With transition-state theory on r2SCAN+rVV10, we obtain for MoCl5 adsorbed on a full inhibitor layer of 3-hexyne (bound by hexyne + H* → C6H11*; 2.5 per nm²), less one molecule per cell, on amorphous HfO2 with 6.7×10¹⁴ OH/cm² (in-plane cell area 1.19 nm²) (remark: not checked against measurements; one patch of a glass that a learned potential made; with estimated vibrations) an Arrhenius activation energy of molecular desorption at 400 °C of 1.71 eV, a log10 of the pre-exponential factor for molecular desorption in s⁻¹ at 400 °C of 18.8, a log10 of the first-order rate constant for molecular desorption in s⁻¹ at 250 °C of 2.3, a log10 of the first-order rate constant for molecular desorption in s⁻¹ at 400 °C of 6.0 and a log10 of the first-order rate constant for molecular desorption in s⁻¹ at 550 °C of 8.3.
Calculations on a C atom (bonded to 3 H and N; one of 8 alike) of intact adsorbed Zr(NMe2)4 on pristine TiN (100) facet (at a coverage of 0.86/nm²) with r2SCAN+rVV10 yield a shortest C–H bond of 1.09 angstrom, a largest bond length d(C–H) of 1.10 angstrom, a bond distance R(C–N) of 1.46 angstrom and a z − z(top heavy atom of the adsorbate-free surface) of 3.0 angstrom.
Calculations on N adlayer on the Mo(111) surface (slab cell with a surface area of 1.2 nm²) with rev-vdW-DF2 (remark: the surface itself rearranges) yield a mean formation energy per adsorbate at 8.3 per nm², against N2(g) of -1.50 eV, a mean formation energy per adsorbate at 11.6 per nm², against N2(g) of -1.34 eV, a mean formation energy per adsorbate at 14.1 per nm², against N2(g) of -1.21 eV, a mean formation energy per adsorbate at 17.5 per nm², against N2(g) of -0.95 eV, a mean formation energy per adsorbate at 19.1 per nm², against N2(g) of -0.85 eV and a mean formation energy per adsorbate at 20.0 per nm², against N2(g) of -0.81 eV.
With rev-vdW-DF2 on r2SCAN+rVV10 geometries, we obtain for the reaction Zn-O + H2O → Zn-OH + H-O of one molecule with one Zn-O bond in a-InGaZnO4 (one site picked for a low TS, d(Zn–O) = 2.05 Å, CN(attacked Zn) = 4 O, CN(leaving O) = 2 Ga + 2 Zn, angles to the bond at O = 99°, 113°, 126°) (remark: barely checked against measurements; a learned potential made the glass; other bonds change too; probably about 0.2 eV too low, to judge by coupled cluster on molecules; the search is unsure in glasses with a metal) a relative TS energy ΔETS (w.r.t. the gas-phase reactant and guest-free glass) of 0.13 eV and an activation energy relative to the molecule's lowest-energy state next to the bond of 1.11 eV.
Calculations on the gas-phase dissociative electron attachment e⁻ + AlH2(OEt) → AlH(OEt) + H⁻ with PBE0-D3(BJ)//ωB97X-D3(BJ) (remark: not checked against measurements) yield a thermochemical threshold Eth(0 K) of 2.79 eV.
Calculations on the gas-phase reaction HfCl4 + Si(OH)(NH2)3 → Hf(OSi(NH2)3)Cl3 + HCl (second reactant: a molecular model of a silanol on nitride; surface modeled: silicon nitride) with ωB97X-D3(BJ) (remark: the new group bends back onto the metal, which a surface may not allow) yield a reaction entropy change ΔS at 298 K and a pressure of 1 bar of -33.4 J/(mol K) and a ΔZPE_rxn of -6.7 kJ mol⁻¹.
With rev-vdW-DF2, we obtain for substitutional S at the Ti site 1.0 Å below the Si-terminated C54-TiSi2(111) surface (sulfur atom shifts off its nominal site on relaxing, crystal axes a < b < c) (remark: the clean surface is partly reconstructed; metastable, as the impurity lies lower away from the site) a perpendicular height of sulfur measured from the outermost atoms of the clean surface of 0.95 angstrom, an off-site relaxation distance of sulfur of 2.10 angstrom, a S–Si nearest-neighbour distance of 2.18 angstrom, a Bader net atomic charge Q(S) of -1.14 e and a maximum displacement of the host atoms of 0.37 angstrom.
Calculations on the reaction [C4H10O3Si]H* + RuO4 → [C4H10O3Si]ORuO2(OH)* at a full inhibitor layer of butyltrihydroxysilane (bound by Si(nBu)(OH)3 + NH2* → SiC4H11O3* + NH3; 3.4 per nm²), less one molecule per cell, on a-Si3N4 with 4.3 NH2/nm² and 4.3 NH/nm² (10 Pa gas pressure, 1.16 nm² cell) with transition-state theory on r2SCAN+rVV10 (remark: not checked against measurements; its edge-sharing tetrahedra may be unusually reactive; one patch of a glass that a learned potential made; the reference layer relaxed to a lower form; the slab has a lower form; with estimated vibrations) yield a log10 of the site-normalised net rate (s⁻¹) at 150 °C, parallel reactions not considered of -4.1, a log10 of the site-normalised net rate (s⁻¹) at 250 °C, parallel reactions not considered of -3.1 and a log10 of the site-normalised net rate (s⁻¹) at 350 °C, parallel reactions not considered of -2.9.
Calculations on a Si atom (in Cl4Si2; bonded to 2 Cl and Si, and to Si of the surface) of reacted Si2Cl6 (split into Cl4Si2 (on Ni and Si) and 2 × Cl (on Si)) on pristine (010) facet of Pnma NiSi (smallest lattice constant b) (at a coverage of 0.89/nm²) with r2SCAN+rVV10 (remark: the thin slab distorts; the surface is metastable, as it has a lower form; other products may be lower) yield a shortest Si–Cl bond of 2.05 angstrom, a largest bond length d(Si–Cl) of 2.27 angstrom, a length of the Si–Si bond of 2.37 angstrom, a length of the Si–Si bond to the surface of 2.36 angstrom and a z − z(top heavy atom of the adsorbate-free surface) of 2.1 angstrom.
With r2SCAN+rVV10, we obtain for a single Ru adatom on Cu(111) with Mg in a quarter of its top layer (remark: not checked against measurements; functionals disagree on its spin; the added element's arrangement is assumed) an Ea for hopping along the fast-diffusion direction of 0.794 eV and an exchange-mechanism migration barrier of the adatom at the surface of 0.877 eV.
Calculations on the elementary step RuO(CH2CHCHCH2)* + * → Ru(CH2CHCHCH2)* + O* on Ru(0001) with rev-vdW-DF2 yield a TS Ru···O distance (bond cleavage) of 2.32 angstrom, a TS imaginary mode frequency with a frozen slab (absolute value) of 142 1/cm, a net Bader charge of the adsorbate at the transition state of -0.95 e and a ΔE_ZPE‡ for the forward reaction of -0.03 eV.
With HSE06 hybrid DFT, we obtain for interstitial H near the interface of HfO2 on In-terminated InP(001) (1.5 Å into the InP from interface 2, the lower cation-terminated (001) face of InP against HfO2, bonded to 1 P at charge +1, bonded to 1 P at charge -1) (remark: one site in one model; shallow levels aren't counted) a stable charge state across the InP band gap of 1 e.
Calculations on NiSi2(111)-Si surface carrying an atomic O adlayer (slab cell with a surface area of 1.15 nm²) with RPBE//rev-vdW-DF2 (remark: not checked against measurements; the surface itself rearranges; at best metastable in rev-vdW-DF2; may be far too high, as forms that rebuild the surface were set aside) yield a mean formation energy per adsorbate at 11.3 per nm², against O2(g) of -2.62 eV and a mean formation energy per adsorbate at 13.0 per nm², against O2(g) of -2.16 eV.
Calculations on dissociative electron ionisation of an isolated TiCl4(OH2) molecule into TiCl4⁺, neutral H2O and 2 outgoing electrons with PBE0-D3(BJ)//ωB97X-D3(BJ) (remark: not checked against measurements) yield a thermochemical threshold Eth(0 K) of 11.44 eV.
With ωB97M-V/SMD//B3LYP-D4, we obtain for the second intermediate in the aqueous cleavage of the Si-O bond of SiF3-OH by H3PO4 (3 further explicit waters, etchant at 1 mol/L, associative path; at this point: adduct) a Si(central)–O(leaving) Wiberg index of 0.58, a charge of the central Si in Knizia's intrinsic atomic orbital scheme of 1.97 e and a net atomic charge of the leaving O from IAO population analysis of -0.87 e.
Calculations on Hf(N(CH3)2)4/HfN(100) (Hf/N-terminated) with rev-vdW-DF2 (remark: the program warned about an electronic state) yield a nearest surface N distance from adsorbate Hf of 2.38 angstrom, a shortest Hf(adsorbate)–Hf(surface) bond length of 3.10 angstrom, a nearest surface Hf distance from adsorbate N of 2.33 angstrom, a longest Hf-N bond length in the adsorbate of 2.26 angstrom and a longest C-N bond length in the adsorbate of 1.48 angstrom.